TiSiO4 (Pmma) by hybrid DFT (HSE06) -> computed band gap Eg 4.89 eV